Computed values

Q: What does HSE06 (relaxed in HSE06) + transition-state theory with r2SCAN prefactors give for an O vacancy in amorphous Ga-Zn oxide (Ga:Zn = 2:1) (168-atom sample no. 1) (remark: a learned potential made the glass; not checked against measurements)?
A: The activation energy of the defect's diffusivity (charge +2, 100 to 400 °C) is 2.01 eV and the log10 of the diffusivity's Arrhenius prefactor in cm²/s (charge +2, 100 to 400 °C) is -1.3.

Task: estimate the HSE result for a Ge3≡Ge• dangling bond near the Al₂O₃/Ge(001) interface (0.6 Å into the Ge from interface 2, the lower (001) face of Ge against Al2O3, total charge 0, reaction: Ge• + H2O → Ge-OH + H) (remark: one path at one site in one model; the bonds that change differ from those named; the released atom ends up bonded, not free; not checked against measurements).
Answer: forward barrier 0.03 eV

Q: What does rev-vdW-DF2 give for one Pd atom on free-standing monolayer 1H-TaS2 with two S vacancies, one in each face and as close as they can be (remark: not checked against measurements; leaving the opening costs more)?
A: The barrier to pass through the sheet from where it lands is 1.25 eV.

Q: What does ωB97M-V//ωB97X-D3(BJ) give for gaseous SiH2(OSiMe3) (name: dihydrido(trimethylsiloxo)silicon) (remark: not checked against measurements)?
A: The vertical ionization energy is 7.75 eV, the adiabatic ionization energy is 6.55 eV, the vertical electron affinity is 0.62 eV, the adiabatic electron affinity is 1.40 eV and the anion vertical detachment energy is 2.13 eV.

Q: What does ωB97X-D3(BJ) give for gaseous NiCl2(C2H4)⁻ (doublet, anion of: dichloro(ethylene)nickel)?
A: The zero-point energy is 1.503 eV.

Q: What does GGA-PBEsol give for polar orthorhombic HfO₂ (space group 29) with cation-site Cd at 3.12% and compensating O vacancies on 1.56% of the O sublattice (zero external stress, single Hf₃₁CdO₆₃ SQS cell, concerted ferroelectric switching via tetragonal geometry) (remark: not checked against measurements)?
A: The switching barrier is 65.3 meV per formula unit, the energy of the reversed state relative to the start, with the dopants left in place is 11.1 meV per formula unit and the spontaneous polarization (half the charge switched along c) is 50.4 μC/cm².

Task: estimate the ωB97X-D3(BJ) result for gaseous Y(MeCp)3⁺ (doublet, cation of: tris(methylcyclopentadienyl)yttrium).
Answer: zero-point energy 9.184 eV

Task: estimate the optB88-vdW//rev-vdW-DF2 result for an adlayer of HCOO on Co(0001) (0.85 nm² cell) (remark: not checked against measurements).
Answer: mean formation energy per adsorbate (8.2 per nm², against H2O(g), CH4(g) and H2(g)) 1.01 eV, mean formation energy per adsorbate (9.4 per nm², against H2O(g), CH4(g) and H2(g)) 1.28 eV and mean formation energy per adsorbate (10.6 per nm², against H2O(g), CH4(g) and H2(g)) 1.52 eV

Task: estimate the optB88-vdW//r2SCAN+rVV10 result for the reaction [C4H7O]* + Ru(EtCp)(dmpd) → dmpd* + [C4H7O]Ru(EtCp)* (Ru(EtCp)(dmpd) = (2,4-dimethylpentadienyl)(ethylcyclopentadienyl)ruthenium) at a full inhibitor layer of butanal (bound by butanal → C4H7O* + ½ H2; 3.8 per nm²) on clean Ru(0001) (A = 1.57 nm² per cell) (remark: not checked against measurements; from a constrained structure, not a true saddle).
Answer: transition-state energy (relative to the separated reactants) 4.55 eV and activation barrier (from the adsorbed state) 5.40 eV

Task: estimate the r2SCAN + Boltzmann transport result for MgPd₅P (No. 123) (remark: this method missed its lab check).
Answer: phonon-limited resistivity at 373 K (along a) 16.3 μΩ cm, phonon-limited resistivity at 373 K (along c) 11.1 μΩ cm and phonon-limited resistivity at 373 K (averaged over directions) 14.1 μΩ cm

Q: What does transition-state theory on ωB97M-V//r2SCAN+rVV10 give for MoO2Cl2 adsorbed on a full inhibitor layer of trimethoxy(propyl)silane (bound by Si(nPr)(OMe)3 + H* → SiC5H13O2* + CH4O; 2.3 per nm²), less one molecule per cell, on hydroxylated monoclinic ZrO2(-111), with 4.5 bridging OH per nm² (1.33 nm² cell) (remark: not checked against measurements; with estimated vibrations)?
A: The Arrhenius activation energy of molecular desorption (400 °C) is 2.58 eV, the log10 of the rate constant of molecular desorption in s⁻¹ (250 °C) is -6.2, the log10 of the rate constant of molecular desorption in s⁻¹ (400 °C) is -0.7 and the log10 of the rate constant of molecular desorption in s⁻¹ (550 °C) is 2.8.

Task: estimate the RPBE//r2SCAN+rVV10 result for F-exchanged OH,H-co-terminated Si(100)-(2×1) (one OH and one H per dimer, every OH on the same side of the row) with 0.8 OH per nm² converted to F (surface area of 1.18 nm² per cell) (remark: r2SCAN+rVV10 missed its lab check on level shifts).
Answer: shift of the vacuum level from the unmodified surface (against the potential deep in the slab) 0.24 eV